C2 Nb4 Zn1 (space group Cmcm) was studied in DFT (r2SCAN), where its single-crystal elastic constant C44 equals 96.6 GPa, its single-crystal elastic constant C55 equals 143 GPa and its single-crystal elastic constant C66 equals 174 GPa. Within r²SCAN+U, La2CoO5 (space group P1) is found to have a single-crystal elastic constant C45 of -2.4 GPa, a single-crystal elastic constant C46 of -0.3 GPa and a single-crystal elastic constant C56 of -0.2 GPa. La4 Sb1 Se2 Si1 (space group P2/m) was studied in r²SCAN+rVV10, where its single-crystal elastic constant C11 equals 108 GPa, its single-crystal elastic constant C12 equals 34.3 GPa, its single-crystal elastic constant C13 equals 47.1 GPa, its single-crystal elastic constant C22 equals 113 GPa, its single-crystal elastic constant C23 equals 49.0 GPa and its single-crystal elastic constant C33 equals 99.4 GPa. Ba8CuGa2 (space group C2/m) was studied in DFT (r2SCAN), where its single-crystal elastic constant C11 equals 18.8 GPa, its single-crystal elastic constant C12 equals 10.2 GPa, its single-crystal elastic constant C13 equals 8.7 GPa, its single-crystal elastic constant C22 equals 26.1 GPa, its single-crystal elastic constant C23 equals 8.7 GPa and its single-crystal elastic constant C33 equals 21.8 GPa. Within DFT (r2SCAN), Cs2(H3PO4)(SeO4) (space group P21/c) is found to have a single-crystal elastic constant C44 of 6.6 GPa, a single-crystal elastic constant C55 of 15.0 GPa, a single-crystal elastic constant C66 of 4.7 GPa, a single-crystal elastic constant C15 of 0.3 GPa, a single-crystal elastic constant C25 of 3.9 GPa and a single-crystal elastic constant C35 of -4.9 GPa. Sr2AgBiO6 (space group P21/c) was studied in DFT (r2SCAN), where its single-crystal elastic constant C11 equals 145 GPa, its single-crystal elastic constant C12 equals 95.8 GPa, its single-crystal elastic constant C13 equals 78.2 GPa, its single-crystal elastic constant C22 equals 178 GPa, its single-crystal elastic constant C23 equals 65.3 GPa and its single-crystal elastic constant C33 equals 79.3 GPa. serrabrancaite (MnPO4·H2O) was studied in r²SCAN+U, where its single-crystal elastic constant C44 equals 37.4 GPa, its single-crystal elastic constant C55 equals 56.9 GPa, its single-crystal elastic constant C66 equals 48.0 GPa, its single-crystal elastic constant C15 equals -33.2 GPa, its single-crystal elastic constant C25 equals -6.4 GPa and its single-crystal elastic constant C35 equals -19.4 GPa. C15H13N3O2 (space group P-1) was studied in r²SCAN+rVV10, where its single-crystal elastic constant C45 equals 1.7 GPa, its single-crystal elastic constant C46 equals 0.5 GPa and its single-crystal elastic constant C56 equals -0.8 GPa. Within r²SCAN+rVV10, Se4 Sr1 Y2 (space group Pnma) is found to have a single-crystal elastic constant C44 of 36.3 GPa, a single-crystal elastic constant C55 of 22.0 GPa and a single-crystal elastic constant C66 of 27.0 GPa. Within DFT (r2SCAN), Y1 Zn6 Zr1 (space group P-6m2) (remark: elastically unstable) is found to have a single-crystal elastic constant C11 of 95.4 GPa, a single-crystal elastic constant C12 of 104 GPa, a single-crystal elastic constant C13 of 70.1 GPa, a single-crystal elastic constant C33 of 168 GPa and a single-crystal elastic constant C44 of 48.4 GPa. Within DFT (r2SCAN), As2 Ga1 Ni5 (space group Immm) is found to have a single-crystal elastic constant C11 of 225 GPa, a single-crystal elastic constant C12 of 131 GPa, a single-crystal elastic constant C13 of 126 GPa, a single-crystal elastic constant C22 of 253 GPa, a single-crystal elastic constant C23 of 120 GPa and a single-crystal elastic constant C33 of 314 GPa. Within DFT (r2SCAN), Cs3 H5 Zn1 (space group I4/mcm) is found to have a single-crystal elastic constant C11 of 21.1 GPa, a single-crystal elastic constant C12 of 8.6 GPa, a single-crystal elastic constant C13 of 8.5 GPa, a single-crystal elastic constant C33 of 29.8 GPa, a single-crystal elastic constant C44 of 9.5 GPa and a single-crystal elastic constant C66 of 10.3 GPa.